Calculated properties

CdS [F4̄3m, #216], decohesion between adjacent (111) planes, cleaved between atomic layers 2.54 Å apart, one surface Cd-terminated and the other S-terminated | r2SCAN meta-GGA (remark: not checked against measurements) | maximum traction under rigid separation 12.6 GPa | opening displacement at peak traction 0.6 Å